DFT results

tetragonal Cu₂TeI₄ (space group I4/m) by r²SCAN+rVV10 => number of 3d electrons per copper atom in filled states 9.8, centroid of the occupied Cu 3d PDOS (E_VBM = 0) -1.36 eV, number of 5s electrons per tellurium atom in filled states 2.0, centroid of the occupied Te 5s PDOS (E_VBM = 0) -10.87 eV, number of 5p electrons per tellurium atom in filled states 3.8, centroid of the occupied Te 5p PDOS (E_VBM = 0) -2.61 eV
spinel MgY₂S₄ by DFT-r2SCAN => number of 4d electrons per yttrium atom in filled states 1.7, number of 3p electrons per sulfur atom in filled states 5.0, centroid of the occupied S 3p PDOS (E_VBM = 0) -1.59 eV
orthorhombic SrEuO₄B (space group Pnma) by DFT-r2SCAN => number of 5d electrons per europium atom in filled states 1.1, centroid of the occupied Eu 5d PDOS (E_VBM = 0) -2.97 eV, number of 4f electrons per europium atom in filled states 6.2, centroid of the occupied Eu 4f PDOS (E_VBM = 0) -0.95 eV, number of 2p electrons per boron atom in filled states 1.0, centroid of the occupied B 2p PDOS (E_VBM = 0) -4.88 eV
La3Rh4Sn4 (space group I-43m) by DFT-r2SCAN => number of 5d electrons per lanthanum atom in filled states 2.1, centre of gravity of the occupied La 5d states with respect to the Fermi energy -2.35 eV, number of 4f electrons per lanthanum atom in filled states 0.2, centre of gravity of the occupied La 4f states with respect to the Fermi energy -1.79 eV, number of 4d electrons per rhodium atom in filled states 8.4, centre of gravity of the occupied Rh 4d states with respect to the Fermi energy -2.83 eV
Cu2Au5In (space group I4/mmm) by DFT-r2SCAN => number of 3d electrons per copper atom in filled states 9.8, centre of gravity of the occupied Cu 3d states with respect to the Fermi energy -2.51 eV, number of 5d electrons per gold atom in filled states 9.7, centre of gravity of the occupied Au 5d states with respect to the Fermi energy -4.73 eV, number of 5s electrons per indium atom in filled states 1.4, centre of gravity of the occupied In 5s states with respect to the Fermi energy -6.33 eV
Pd3Se (space group Cmcm) by DFT-r2SCAN => number of 4d electrons per palladium atom in filled states 9.3, centre of gravity of the occupied Pd 4d states with respect to the Fermi energy -2.65 eV, number of 4p electrons per selenium atom in filled states 4.2, centre of gravity of the occupied Se 4p states with respect to the Fermi energy -5.67 eV
tetragonal OsTl₂Br₆ (space group I4/mmm) by r²SCAN+rVV10 => number of 6s electrons per thallium atom in filled states 2.0, centroid of the occupied Tl 6s PDOS (E_VBM = 0) -4.47 eV, number of 6p electrons per thallium atom in filled states 0.8, number of 5d electrons per osmium atom in filled states 6.3, centroid of the occupied Os 5d PDOS (E_VBM = 0) -3.35 eV, number of 4p electrons per bromine atom in filled states 5.3
rhombohedral Rh₃Fe₂CuS₈ (space group R3m) by DFT-r2SCAN => number of 3d electrons per copper atom in filled states 9.6, centroid of the occupied Cu 3d PDOS (E_VBM = 0) -2.50 eV, number of 3d electrons per iron atom in filled states 6.2, centroid of the occupied Fe 3d PDOS (E_VBM = 0) -3.94 eV, number of 4d electrons per rhodium atom in filled states 7.8, centroid of the occupied Rh 4d PDOS (E_VBM = 0) -2.95 eV
hexagonal GaTlSiO₄ (space group P6₃) by DFT-r2SCAN => number of 4p electrons per gallium atom in filled states 0.8, centroid of the occupied Ga 4p PDOS (E_VBM = 0) -4.11 eV, number of 3p electrons per silicon atom in filled states 0.9, centroid of the occupied Si 3p PDOS (E_VBM = 0) -4.04 eV, number of 2p electrons per oxygen atom in filled states 5.1, centroid of the occupied O 2p PDOS (E_VBM = 0) -2.38 eV
rhombohedral Rh₃Tl₂NaO₈ (space group R3m) by DFT-r2SCAN => number of 6s electrons per thallium atom in filled states 1.1, centre of gravity of the occupied Tl 6s states with respect to the Fermi energy -5.18 eV, number of 6p electrons per thallium atom in filled states 0.7, centre of gravity of the occupied Tl 6p states with respect to the Fermi energy -4.43 eV, number of 4d electrons per rhodium atom in filled states 7.2, centre of gravity of the occupied Rh 4d states with respect to the Fermi energy -2.49 eV
trigonal TiZrCS (space group P3̄m1) by DFT-r2SCAN => number of 3p electrons per sulfur atom in filled states 4.6, centre of gravity of the occupied S 3p states with respect to the Fermi energy -5.08 eV
triclinic VI₂·2H₂O (space group P1̄) by r²SCAN+U+rVV10 => number of 3d electrons per vanadium atom in filled states 3.6, centroid of the occupied V 3d PDOS (E_VBM = 0) -0.81 eV, number of 2p electrons per oxygen atom in filled states 5.0, centroid of the occupied O 2p PDOS (E_VBM = 0) -6.67 eV, number of 1s electrons per hydrogen atom in filled states 0.4, centroid of the occupied H 1s PDOS (E_VBM = 0) -9.22 eV
Sc4BiAsSe2 (space group P2/m) by DFT-r2SCAN => number of 3d electrons per scandium atom in filled states 1.9, centre of gravity of the occupied Sc 3d states with respect to the Fermi energy -2.96 eV, number of 6s electrons per bismuth atom in filled states 1.6, centre of gravity of the occupied Bi 6s states with respect to the Fermi energy -11.56 eV, number of 6p electrons per bismuth atom in filled states 3.9, centre of gravity of the occupied Bi 6p states with respect to the Fermi energy -2.90 eV
monoclinic Nd₂PrRb₃Te₆ (space group C2/m) by r²SCAN+rVV10 => number of 4p electrons per rubidium atom in filled states 6.0, centroid of the occupied Rb 4p PDOS (E_VBM = 0) -10.98 eV, number of 5d electrons per praseodymium atom in filled states 1.8, number of 5d electrons per neodymium atom in filled states 1.8, number of 5s electrons per tellurium atom in filled states 1.7, centroid of the occupied Te 5s PDOS (E_VBM = 0) -9.85 eV
tetragonal GaPt₂LaSi (space group P4/nmm) by DFT-r2SCAN => number of 4s electrons per gallium atom in filled states 1.2, centre of gravity of the occupied Ga 4s states with respect to the Fermi energy -6.87 eV, number of 4p electrons per gallium atom in filled states 2.2, centre of gravity of the occupied Ga 4p states with respect to the Fermi energy -3.24 eV, number of 3p electrons per silicon atom in filled states 2.7, centre of gravity of the occupied Si 3p states with respect to the Fermi energy -3.87 eV
monoclinic Cr₃Mn₃Co₂O₁₆ (space group Cm) by r²SCAN+U => number of 3d electrons per cobalt atom in filled states 7.0, centre of gravity of the occupied Co 3d states with respect to the Fermi energy -3.08 eV, number of 3d electrons per manganese atom in filled states 4.8, centre of gravity of the occupied Mn 3d states with respect to the Fermi energy -4.26 eV, number of 3d electrons per chromium atom in filled states 3.9, centre of gravity of the occupied Cr 3d states with respect to the Fermi energy -3.28 eV
monoclinic AuCu (space group C2/m) by DFT-r2SCAN => number of 3d electrons per copper atom in filled states 9.8, centre of gravity of the occupied Cu 3d states with respect to the Fermi energy -2.57 eV, number of 5d electrons per gold atom in filled states 9.7, centre of gravity of the occupied Au 5d states with respect to the Fermi energy -4.79 eV
orthorhombic ScYGdSbO₇ (space group Imma) by DFT-r2SCAN => number of 3d electrons per scandium atom in filled states 1.2, centroid of the occupied Sc 3d PDOS (E_VBM = 0) -2.50 eV, number of 5s electrons per antimony atom in filled states 0.7, centroid of the occupied Sb 5s PDOS (E_VBM = 0) -8.08 eV, number of 5p electrons per antimony atom in filled states 1.0, centroid of the occupied Sb 5p PDOS (E_VBM = 0) -4.84 eV
monoclinic La₄NBrCl₄ (space group C2/m) by r²SCAN+rVV10 => number of 5d electrons per lanthanum atom in filled states 1.8, centre of gravity of the occupied La 5d states with respect to the Fermi energy -2.85 eV, number of 4f electrons per lanthanum atom in filled states 0.2, centre of gravity of the occupied La 4f states with respect to the Fermi energy -3.04 eV, number of 2p electrons per nitrogen atom in filled states 3.9, centre of gravity of the occupied N 2p states with respect to the Fermi energy -3.38 eV
triclinic C₁₄H₂₆NiO₆ (space group P1̄) by r²SCAN+rVV10 => number of 2p electrons per oxygen atom in filled states 4.7, centroid of the occupied O 2p PDOS (E_VBM = 0) -4.74 eV
monoclinic C₁₄H₇N₃O₆ (space group P2/c) by r²SCAN+rVV10 => number of 2p electrons per nitrogen atom in filled states 2.4, centroid of the occupied N 2p PDOS (E_VBM = 0) -6.60 eV
orthorhombic Ru₂GdB₂ (space group Fddd) by DFT-r2SCAN => number of 2p electrons per boron atom in filled states 2.3, centre of gravity of the occupied B 2p states with respect to the Fermi energy -3.27 eV
tetragonal Ga₁₀PtY₂ (space group I4/mmm) by DFT-r2SCAN => number of 4d electrons per yttrium atom in filled states 2.0, centre of gravity of the occupied Y 4d states with respect to the Fermi energy -2.96 eV, number of 5d electrons per platinum atom in filled states 8.9, centre of gravity of the occupied Pt 5d states with respect to the Fermi energy -4.57 eV, number of 4s electrons per gallium atom in filled states 1.0, centre of gravity of the occupied Ga 4s states with respect to the Fermi energy -7.26 eV
tetragonal In₄Au₄Ba (space group P4₂/nmc) by DFT-r2SCAN => number of 5p electrons per indium atom in filled states 2.3, centre of gravity of the occupied In 5p states with respect to the Fermi energy -3.24 eV
orthorhombic Ga₂CrTi₈ (space group Immm) by DFT-r2SCAN => number of 4p electrons per gallium atom in filled states 2.8, centre of gravity of the occupied Ga 4p states with respect to the Fermi energy -2.43 eV
monoclinic GaTi₂Zr (space group P2/m) by DFT-r2SCAN => number of 4p electrons per gallium atom in filled states 2.5, centre of gravity of the occupied Ga 4p states with respect to the Fermi energy -2.29 eV
Sc5Ni2As (space group I4/mcm) by DFT-r2SCAN => number of 3d electrons per scandium atom in filled states 1.9, centre of gravity of the occupied Sc 3d states with respect to the Fermi energy -1.71 eV, number of 3d electrons per nickel atom in filled states 8.9, centre of gravity of the occupied Ni 3d states with respect to the Fermi energy -2.22 eV, number of 4s electrons per arsenic atom in filled states 1.6, centre of gravity of the occupied As 4s states with respect to the Fermi energy -11.52 eV
tetragonal Zn₄RhNi₁₅ (space group P4/mmm) by DFT-r2SCAN => number of 3d electrons per nickel atom in filled states 8.9, centre of gravity of the occupied Ni 3d states with respect to the Fermi energy -1.98 eV, number of 4d electrons per rhodium atom in filled states 8.4, centre of gravity of the occupied Rh 4d states with respect to the Fermi energy -3.32 eV, number of 3d electrons per zinc atom in filled states 10, centre of gravity of the occupied Zn 3d states with respect to the Fermi energy -7.31 eV
La2NiO4 (space group Cmce) by r²SCAN+U => number of 5d electrons per lanthanum atom in filled states 1.2, centroid of the occupied La 5d PDOS (E_VBM = 0) -3.30 eV, number of 4f electrons per lanthanum atom in filled states 0.2, centroid of the occupied La 4f PDOS (E_VBM = 0) -2.43 eV, number of 3d electrons per nickel atom in filled states 8.2, centroid of the occupied Ni 3d PDOS (E_VBM = 0) -2.88 eV
monoclinic MnTlICl₂ (space group P2₁/m) by r²SCAN+U+rVV10 => number of 6s electrons per thallium atom in filled states 2.0, centroid of the occupied Tl 6s PDOS (E_VBM = 0) -3.49 eV, number of 6p electrons per thallium atom in filled states 0.8, number of 3d electrons per manganese atom in filled states 5.2, centroid of the occupied Mn 3d PDOS (E_VBM = 0) -3.22 eV, number of 5p electrons per iodine atom in filled states 5.4
trigonal Ga₂Mn₃VC₂ (space group P3m1) by DFT-r2SCAN => number of 3d electrons per vanadium atom in filled states 3.9, centre of gravity of the occupied V 3d states with respect to the Fermi energy -2.63 eV, number of 3d electrons per manganese atom in filled states 5.6, centre of gravity of the occupied Mn 3d states with respect to the Fermi energy -3.02 eV, number of 4s electrons per gallium atom in filled states 1.2, centre of gravity of the occupied Ga 4s states with respect to the Fermi energy -6.79 eV
tetragonal Rb₂Cs₃Cl₃F₂ (space group I4/mmm) by r²SCAN+rVV10 => number of 2p electrons per fluorine atom in filled states 5.9, centroid of the occupied F 2p PDOS (E_VBM = 0) -1.03 eV